HSEsol predicts that orthorhombic I (Cmce) has an electronic permittivity of 8.18.
revPBE predicts that spinel nickel(II) chromite (#227) has a calculated band gap of 0.00 eV. When it is measured, the optical gap is 1.8 eV (spinel, ceramic, 298 K, UV-Vis absorption).